Computed values

With r²SCAN-D4//ωB97X-D3(BJ), we obtain for an intermediate of the proton-transfer (protolysis) reaction Ta(NH2)Br4 + NH3 → Ta(NH2)2Br3 + HBr in the gas phase (on the singlet surface, old H-N bond retained and new Ta-N bond formed, other reacting bonds absent) (remark: not checked against measurements) a 298 K enthalpy referenced to the isolated reactants of 3.3 kJ mol⁻¹. Calculations on Mn on Zr's site in monoclinic ZrO2 (P21/c) (charge -1, spin 2, about C1 symmetry, nucleus: Zr with 7 O at 2.06 to 2.31 Å, 3.3 Å from the atom with the most spin) with PBEsol on HSE06 geometries (remark: not checked against measurements) yield a quadrupolar coupling constant of ⁹¹Zr of -27.4 MHz. With DFT-HSE06, we obtain for Ru_{In} in ordered In0.25Al0.75As (P-43m, No. 215) (atomically ordered alloy) an emission bandwidth at 300 K for electron capture by a center of charge +1 of 0.25 eV. Calculations on rock salt AlN with As on 2.08% of the anion sites (no external stress, supercell composition Al48N47As) with DFT-PBEsol (remark: the same calculation in HSE06 missed its lab check) yield a calculated energy gap (counting any defect levels) of 3.64 eV. Calculations on the band of the antisymmetric C-H stretch of CH3 bonded to Al (2 modes per cell) at the reacting site after the step O-H* + AlMe3 → O-AlMe2* + CH4 on hydroxylated (-111) surface of monoclinic HfO2 with 2.3 terminal OH/nm² and 2.3 bridging OH/nm² (A_cell = 1.3 nm²) with DFT-PBEsol (remark: the product may have lower forms) yield a mean length of the bonds involved in the stretch of 1.105 Å. With LAK on r²SCAN geometries, we obtain for a Ga atom (with a share of the trapped electrons; neighbours O at 1.86, 1.95 and 1.98 Å; nearest metal In at 2.62 Å; 1.84 Å from the defect) at an O vacancy holding one H (charge -1; as H on metal; the missing O was bonded to 3 In and 1 Ga; nearest metals Ga at 1.8 Å, In at 2.2 Å, In at 2.4 Å, In at 2.5 Å and Ga at 3.4 Å) in amorphous indium gallium zinc oxide with an atomic ratio of In:Ga:Zn = 2:1:2 (remark: such values missed their lab check; a learned potential made the glass; it may ionize in a larger cell; metals trap two of the electrons, and in HSE06 such forms are almost never as stable as charge +1) a nuclear quadrupole coupling constant C_Q of ⁷¹Ga of -27.8 MHz and a quadrupolar asymmetry of 0.35. Calculations on the reaction Ti* + SnCl4(g) → [1 Sn in Ti's place]* + TiCl4(g) at a top Ti atom (originally bonded to 5 O) on bare rutile TiO2(110) (1.15 nm² cell) with ωB97M-V//r²SCAN+rVV10 (remark: not checked against measurements; sensitive to the slab's thickness) yield a ΔE of the conversion reaction of 1.37 eV. Calculations on an ordered monolayer of the sulfonic acid C12H26O3S (R-SO3H → RSO3* + H*, R = dodecyl, H* on a surface anion) on bare tetragonal SrTiO3(001), TiO2-ended with optB88-vdW on rev-vdW-DF2 geometries (remark: this kind of calculation missed its lab check) yield a coverage Γ of lowest E per molecule (tested at 2.2, 3.3 and 4.95) of 3.30 molecules/nm².